Computed values

MS1 predicts that Sn2SiPTe2 (space group No. 115) (in the Ti2SiPTe2 lattice) has a density of states N(E) averaged over approximately E_F ± 0.2 eV of 0.415 states/eV per atom.

LDA gives ZnNiY2 (space group No. 11) (ε_[001] = +1.6%, uniaxial) a density of states N(E) averaged over approximately E_F ± 0.2 eV of 0.891 states/eV per atom.

WC gives LaLi2Si2 (space group No. 123) a density of states N(E) averaged over approximately E_F ± 0.2 eV of 0.550 states/eV per atom.

LDA (VWN) gives GaAu2Mg (space group No. 194) a density of states N(E) averaged over approximately E_F ± 0.2 eV of 0.223 states/eV per atom.

r²SCAN+SOC gives W2B (ditungsten boride) (space group No. 140) ([001]–[100] shear strain: +1.8%) a density of states N(E) averaged over approximately E_F ± 0.2 eV of 0.513 states/eV per atom.

LDA predicts that Ni2AuAl (space group P4/mmm) has a density of states N(E) averaged over approximately E_F ± 0.2 eV of 0.500 states/eV per atom and an average Fermi velocity of 4.988 10⁵ m/s.

MN15-L gives Cu2O (space group P42/mnm) a density of states N(E) averaged over approximately E_F ± 0.2 eV of 0.133 states/eV per atom.

PBEsol predicts that CdCo3Ca2 (space group No. 166) (up-up-down spin configuration) (remark: doubtful) has a density of states N(E) averaged over approximately E_F ± 0.2 eV of 1.179 states/eV per atom, a spin polarisation near the Fermi level of -17.92 % and a highest spin magnetic moment among all atomic sites of 1.173 μ_B.

LDA+SOC gives SnRuLa3 (space group No. 221) (under 1 GPa pressure) a density of states N(E) averaged over approximately E_F ± 0.2 eV of 0.605 states/eV per atom.

rMS-RPBEl gives Nb2Cr2C3 (space group No. 12) a density of states N(E) averaged over approximately E_F ± 0.2 eV of 0.525 states/eV per atom.

TASK gives Ga3Co4Cr (space group No. 123) (under 12 GPa pressure) a density of states N(E) averaged over approximately E_F ± 0.2 eV of 0.491 states/eV per atom, a spin polarisation near the Fermi level of 55.59 % and a highest spin magnetic moment among all atomic sites of 2.049 μ_B.

r2SCAN predicts that V2NbTiN4 (space group No. 123) ((110) in-plane biaxial strain of +1%) has a density of states N(E) averaged over approximately E_F ± 0.2 eV of 0.713 states/eV per atom, a ΔE vs. the undeformed cell of 3.634 meV atom⁻¹ and a mean in-plane stress σ_∥ (positive = tensile) of 6.367 GPa.

PBEsol gives FeMn3B3C (space group No. 6) a density of states N(E) averaged over approximately E_F ± 0.2 eV of 0.522 states/eV per atom, a spin polarisation near the Fermi level of -37.38 % and a highest spin magnetic moment among all atomic sites of 1.638 μ_B.

r2SCAN gives Y2Cr2C3 (space group C2/m) a density of states N(E) averaged over approximately E_F ± 0.2 eV of 0.628 states/eV per atom.

rSCAN predicts that SnY3Mg2 (space group No. 164) has a density of states N(E) averaged over approximately E_F ± 0.2 eV of 0.608 states/eV per atom.

HSE06 predicts that Cs2AgGeBr5Cl (space group I4mm) (on the lattice of Cs2AgPbBr5Cl) has a density of states N(E) averaged over approximately E_F ± 0.2 eV of 0.171 states/eV per atom.